Simulation summary

Q: What does LDA give for Au2Ag3 (Immm)?
A: The DOS within ~0.2 eV of E_F is 0.265 states/eV per atom.

Q: What does r2SCAN give for a neutral Cu interstitial defect in La5YSb6 (C2/m) (36 atoms per supercell)?
A: The DOS within ~0.4 eV of E_F is 0.141 states/eV per atom.

Task: estimate the r2SCAN+D3(BJ)-ATM result for Y on the Sc site (5-fold site) in Sc3AlO6 (C2/m) (substituted fraction x = 1/12) (remark: doubtful: it includes the strain energy of another functional's geometry).
Answer: substitutional energy -0.50 eV

Task: estimate the r2SCAN+rVV10 result for Al on the In site in Sc2InN3 (Pmmm) (substituted fraction x = 1/4).
Answer: substitutional energy -2.46 eV

Task: estimate the r2SCAN+D3(BJ)-ATM result for Hf2CN4(10-11) (P-3m1) (5.7 Å thick).
Answer: γ_surf 1.09 J/m²

Task: estimate the SCAN+rVV10 result for Ca3LaY3Te8 (R-3m).
Answer: DOS within ~0.4 eV of E_F 0.325 states/eV per atom

As measured, ZnSnP2 (I-42d) has a band gap of 1.66 eV (chalcopyrite, at Γ).
Q: What does evGW@r2SCAN give for chalcopyrite ZnSnP2 (I-42d)?
A: The computed largest gap near E_F is 1.583 eV and the computed E_LUMO − E_HOMO is 1.583 eV.

Task: estimate the vdW-DF2 result for a neutral Tl-on-K antisite defect (site 1 of 2) in K2TlAsCl6 (R3) (30-atom simulation cell, with respect to the elemental phases) (remark: doubtful: it includes the strain energy of another functional's geometry).
Answer: formation energy 2.01 eV

Q: What does HSE06 give for an atomically thin sheet of TaSnPtS6 (Cm) (1 monolayer) (remark: doubtful)?
A: The work function is 5.28 eV.

Task: estimate the r2SCAN result for a neutral missing Sn atom in zinc-blende SnC (32-atom host supercell, C-rich regime).
Answer: formation energy 7.22 eV

Task: estimate the GAM result for B2O3-II(010) (6.9 Å thick).
Answer: computed smallest valence-to-conduction band gap at the same k-point 6.811 eV

Q: What does PBEsol give for a neutral Mg-on-Ge antisite defect (8-fold site) in BaMg4Ge3 (P4/mmm) (32-atom simulation cell, with respect to the elemental phases)?
A: The formation energy is 2.12 eV.

Task: estimate the PBEsol result for GdFeO3-type YVO3(001) (10.4 Å thick).
Answer: magnetic moment per atom 0.40 μ_B/atom

Task: estimate the LDA result for a neutral Ni vacancy (site 1 of 3) in Ca2Ni4InSb3 (P-4m2) (30-atom cell).
Answer: DOS within ~0.4 eV of E_F 0.577 states/eV per atom

Task: estimate the PBEsol+D3(BJ) result for As on the Te site (next to 4 Hg) in CdHgSeTe (P-4m2) (substituted fraction x = 1/8).
Answer: substitutional energy 0.90 eV

Q: What does LAK give for Mg2Zn2SiGeO8 (Cm) (remark: doubtful: it includes the strain energy of another functional's geometry)?
A: The energy relative to the composition-weighted average of MgZnSiO4 and MgZnGeO4 in their Cm forms is 3.797 meV per atom.